DFT results

hybrid DFT (HSE06) run on tetragonal (P42/nmc) HfO2 with Al on 12.5% of the cation sites and compensating vacancies on 3.12% of the O sites, stress-free, one quasi-random Hf28Al4O62 cell (remark: not checked against measurements; the tetragonal cell is distorted, and is tetragonal only on average) finished: minimum pseudocubic lattice parameter = 5.023 angstrom, second-longest pseudocubic lattice parameter = 5.071 angstrom, largest pseudocubic lattice parameter = 5.214 angstrom
binary-encounter-Bethe (BEB) theory on Hartree-Fock orbitals with an ωB97M-V threshold run on gaseous Ir(CO)(NO), name: carbonyl(nitrosyl)iridium (remark: not checked against measurements; its ionization threshold is unsure; Hartree-Fock's electronic state may differ from DFT's) finished: σ_max (total electron-impact ionization) = 11.4 Å², position of the maximum in the electron ionisation cross-section = 85 eV
HSE06 + transition-state theory with r²SCAN prefactors run on substitutional H on an O site (H_O) in low-density amorphous InGaZnO4 (4.75 g/cm³), per-site values, averaged (remark: a learned potential made the glass; not checked against measurements) finished: base-10 logarithm of the transition-state-theory rate (per second) for metal-bound H to hydroxyl conversion over the lowest barrier, q = +1, 100 °C = -1.9, base-10 logarithm of the transition-state-theory rate (per second) for metal-bound H to hydroxyl conversion over the lowest barrier, q = +1, 250 °C = 2.4, base-10 logarithm of the transition-state-theory rate (per second) for metal-bound H to hydroxyl conversion over the lowest barrier, q = +1, 400 °C = 4.9
scalar-relativistic r²SCAN run on isolated neutral C–Y diatomic system, spin treatment: unrestricted, state: lowest found finished: twice the total spin projection (2S_z) at 0.9 Å = 1, twice the total spin projection (2S_z) at 1 Å = 1, twice the total spin projection (2S_z) at 1.1 Å = 1, twice the total spin projection (2S_z) at 1.2 Å = 1, twice the total spin projection (2S_z) at 1.3 Å = 1, twice the total spin projection (2S_z) at 1.4 Å = 1
ωB97M-V//r²SCAN+rVV10 run on fluorinated bixbyite In2O3(111) with 3.4 F/nm², ligand transfer F* + AlCl(CH3)2 → CH3* + AlFCl(CH3), which hands CH3 to a top In atom (originally bonded to 3 O and 3 F), 1.78 nm² slab cell (remark: not checked against measurements) finished: adsorption energy of the reactant in the initial state, negative when bound = -2.33 eV, energy of reaction between the separated reactants and the separated products = 0.03 eV, energy change from the separated reactants to the products as adsorbed, desorption not included = -2.99 eV, desorption energy of the volatile product = 3.02 eV
scalar-relativistic Hartree-Fock run on isolated neutral Zn–Pb diatomic system, most stable electronic state found, E = 0 for the dissociated atoms (remark: not checked against measurements) finished: pair potential V(r) at r = 0.35 Å = 8572.7 eV, pair potential V(r) at r = 0.4 Å = 5896.3 eV, pair potential V(r) at r = 0.45 Å = 4176.4 eV, pair potential V(r) at r = 0.5 Å = 2995.8 eV, pair potential V(r) at r = 0.6 Å = 1578.9 eV, pair potential V(r) at r = 0.7 Å = 888.8 eV
ωB97X-D3(BJ) run on gaseous AuCl(PH3), name: chloro(phosphine)gold finished: Hirshfeld partial charge on gold = 0.15 e, Hirshfeld partial charge on chlorine = -0.39 e, phosphine Hirshfeld charge = 0.24 e
PBEsol on r²SCAN geometries run on Cu in Fm-3m, Ag impurity (remark: the same calculation in r2SCAN missed its lab check on differences between solutes) finished: equilibrium activation enthalpy of vacancy-assisted diffusion, with its most stable site as the zero of energy = 1.93 eV
harmonic transition-state theory on r²SCAN+rVV10//rev-vdW-DF2 run on CF2O* → CF2* + O* on Mo(110) (remark: the same calculation in rev-vdW-DF2 missed its lab check on barriers) finished: log10(k_f/s⁻¹) at 200 °C = 11.4, log10(k_f/s⁻¹) at 300 °C = 11.7, log10(k_f/s⁻¹) at 400 °C = 11.9, log10 of the reverse rate constant in s⁻¹ at 300 °C, per site at unit coverages = 1.9, reactive sticking coefficient at 300 °C (log10) = 0.0
RPBE on rescaled r²SCAN geometries run on W in Im-3m, freestanding (110) thin film (t = 4.04 nm), 18 monolayers finished: N(E_F) = 0.504 states/(eV atom)
HISS run on beta-Ga2O3 in C2/m, interstitial N, net spin 2 μB at charge +1 and 1 μB at charge 0, in a metastable form at charge +1 (remark: such values missed their lab check) finished: E_em for electron capture at q = +1 (vertical, if radiative) = 1.03 eV, vertical absorption energy for exciting an electron from the defect at charge 0 to the conduction band = 4.20 eV
PBEsol on HSE06 geometries run on beta-Si3N4, H(i)-Mg(Si) complex, spin-1/2 center with charge 0, near-Cs symmetry finished: net unpaired spin on all hydrogen atoms combined = 0.00 electrons, net unpaired spin on all magnesium atoms combined = 0.00 electrons, net unpaired spin on all nitrogen atoms combined = 0.99 electrons, net unpaired spin on all silicon atoms combined = 0.01 electrons
hybrid DFT (HSE06) run on polar Pca2₁ HfO2 with cation-site fractions of 6.25% Y and 6.25% Ta, zero stress, one Hf28Y2Ta2O64 special quasirandom structure (SQS) (remark: not checked against measurements) finished: computed electronic band gap (counting any defect levels) = 5.4 eV
HISS run on 4H-SiC in P63mc, B on C's site, on the quasi-cubic site of C, net spin 2 μB at charge +1 and 1 μB at charge 0 (remark: such values missed their lab check) finished: E_em for electron capture at q = +1 (vertical, if radiative) = 2.94 eV, vertical hole photoionization energy of the defect in charge state +1 = 0.75 eV
RPBE//r²SCAN+rVV10 run on AlN(10-10), with one F on each top Al and one H on each top N, after adsorbing 8.6 HF per nm², reaction HF(g) → HF(surface, split or whole), 0.93 nm² cell (remark: not checked against measurements; a rebuilt layer, which a real surface needn't reach) finished: average ΔE of reaction over the coverage range from zero to the present coverage = -1.01 eV, coverage-averaged reaction energy, 6.5 nm⁻² → this coverage = -1.44 eV
CCSD(T)//PBE0-D3(BJ) run on gas-phase reaction GeH3(OSiMe3) → GeH2 + SiMe3(OH) (remark: not checked against measurements) finished: enthalpy of activation at 298 K (one step) = 244.1 kJ mol⁻¹
scalar-relativistic r²SCAN run on isolated neutral Ru–Te diatomic system, lowest-lying electronic state obtained finished: E(HOMO) at a distance of 1.4 Å = -4.26 eV, E(HOMO) at a distance of 1.5 Å = -4.61 eV, E(HOMO) at a distance of 1.6 Å = -4.69 eV, E(HOMO) at a distance of 1.8 Å = -4.68 eV, E(HOMO) at a distance of 2 Å = -4.90 eV, E(HOMO) at a distance of 2.2 Å = -4.88 eV
RPBE//r²SCAN+rVV10 run on α-cristobalite SiO2(101) with single silanols (one OH per surface Si) at 4.9 per nm², reaction O-HfCl2(OH)* + H2O → O-HfCl(OH)2* + HCl (co-reactant's ligand exchange; following O-H* + HfCl4 → O-HfCl3* + HCl and then O-HfCl3* + H2O → O-HfCl2(OH)* + HCl; the grafted Hf is bonded to one O and one OH of the surface), in-plane supercell area 1.63 nm² (remark: r2SCAN+rVV10 missed its lab check on barriers) finished: transition-state energy relative to the adsorbed state = 0.88 eV, saddle-point energy relative to the separated reactants = 0.47 eV, barrier for the back reaction of the adsorbed products = 0.31 eV, overall reaction barrier, maximum energy rise from any state to a subsequent state, including product desorption = 0.88 eV
optB88-vdW//rev-vdW-DF2 run on the reaction WOCl4* + Si* → WOCl3* + SiCl* on Si-terminated tetragonal WSi2(112) (remark: this method puts whole depositions too far uphill; the surface itself rearranges) finished: reaction energy at infinite separation of the adsorbed species = -0.58 eV
PBE0-D3(BJ) run on the gas-phase reaction Al(CH3)2Cp → Al(CH2)Cp + CH4 (remark: not checked against measurements) finished: reaction enthalpy Δ_rH at T = 298 K = 232.5 kJ mol⁻¹, reaction entropy at 298 K and 1 bar = 135 J/(mol K)
r²SCAN ΔSCF run on α-Al2O3, Hg(Al), charge -1, atom: O with 3 Al at 1.80 to 1.91 Å, 1 Hg at 2.08 Å and 1 O at 2.32 Å, 2.1 Å from the defect (remark: such values missed their lab check) finished: O 1s core-level binding energy shift from the defect-free crystal = -0.83 eV, initial-state component of the oxygen 1s XPS chemical shift, referenced to the defect-free host = -0.48 eV, core-hole screening component of the oxygen 1s XPS chemical shift vs. the defect-free crystal = -0.35 eV
r²SCAN+SOC + Boltzmann transport with a constant mean free path run on Al2Sr3Si2 in Immm, crystal structure from r²SCAN, cell edges a, b, c in order of increasing length (remark: not checked against measurements) finished: orbital MR (B ⊥ I, Bλ = 100 T nm, three-axis average) = 0.55 %, orbital MR (B ⊥ I, Bλ = 1000 T nm, three-axis average) = 29 %, orbital contribution to the longitudinal magnetoresistance at Bλ = 100 T nm, averaged over x, y and z = 0.18 %, orbital contribution to the longitudinal magnetoresistance at Bλ = 1000 T nm, averaged over x, y and z = 7.4 %
DFT (r2SCAN) run on m-HfO2, H(i)-C(O) complex, O site, CN = 3 (Hf), d_avg = 2.08 Å, M = 0 μB (q = +3), 1 μB (q = +2), metastable at q = +2 (remark: it has rearranged away from the named sites; one charge is never the lowest (negative U); the host also self-traps holes; such values missed their lab check) finished: 0 K emission peak width (FWHM) for capture of a VBM hole by the +2 charge state = 0.51 eV
ωB97M-V//ωB97X-D3(BJ) run on gas-phase dissociation SiH3Me → SiH2Me + H (remark: not checked against measurements) finished: ΔE_diss(0 K) = 3.96 eV
DFT (PBEsol) run on A15 Mo3Ga in Pm-3n, r2SCAN structure finished: Sharvin conductance per unit area through the (001) plane = 0.598 ×10¹⁵ S/m², Sharvin conductance per unit area through the (110) plane = 0.533 ×10¹⁵ S/m², Sharvin conductance per unit area through the (111) plane = 0.538 ×10¹⁵ S/m²
RPBE//rev-vdW-DF2 run on reaction IrO(cod)* → IrO* + cod* on Ir(111), cod: 1,5-cyclooctadiene (remark: this method puts whole depositions too far uphill) finished: reaction energy at infinite separation of the adsorbed species = 0.54 eV
RPBE run on silicon vacancy on the Si/Ti-terminated (110) face of TiSi in the FeB structure, surface reconstruction not considered (remark: not checked against measurements; uses lower magnetic states in which it wasn't relaxed; another, rearranged cut of this plane is lower; this ideal face wouldn't be stable in equilibrium) finished: E_f,eff (300 °C, stoichiometric bulk reference) = 1.63 eV
optB88-vdW//rev-vdW-DF2 run on reaction Ni(tmeda)Cl2* + H* → Ni(tmeda)Cl* + HCl* on Ni/Si-terminated NiSi(111), tmeda: tetramethylethylenediamine (remark: the same calculation in rev-vdW-DF2 missed its lab check; only an estimate, as no saddle converged; further bonds break past the saddle) finished: ΔE‡ from the separately adsorbed reactants = 1.19 eV
r²SCAN-D4//ωB97X-D3(BJ) run on gaseous Ru(CH2CHCH2)2 finished: ΔE(singlet → triplet) = 4.9 kJ mol⁻¹
ωB97M-V//ωB97X-D3(BJ) run on e + CdH2 → H + CdH+ + 2e (dissociative ionization, gas phase) (remark: not checked against measurements) finished: minimum energy thermochemically required for the reaction at 0 K = 10.60 eV
DFT (r2SCAN) run on indium zinc oxide (amorphous, 5 In per 1 Zn), O atom (bonded to 3 In and 1 Zn; 2.95 Å from the defect) at an O vacancy holding two H (charge +2; as one H on metal and a hydroxyl; the missing O was bonded to 3 In; nearest metals In at 2.1 Å, In at 2.1 Å, In at 2.3 Å, In at 3.4 Å and In at 3.6 Å) (remark: such values missed their lab check; a learned potential made the glass; includes a lasting rearrangement of the glass) finished: C_Q (e²qQ/h) of ¹⁷O = -3.01 MHz, EFG asymmetry parameter η = 0.68
r²SCAN+rVV10 run on (0001) slab of Al0.67Sc0.33N in the wurtzite structure between the SrO faces of shorted SrNbO3(001) electrodes, 8 cation planes thick, ordered alloy with zigzag chains of the rarer cation, cubic perovskite SrNbO3 strained to fit the film, abrupt single-domain model (remark: not checked against measurements; an electrode reconstructed; carriers spilled into the film in r2SCAN+rVV10, so barriers and fields reflect a pinned band edge, not the interface) finished: fraction of the bulk out-of-plane polarization retained at the center of the film = 77 %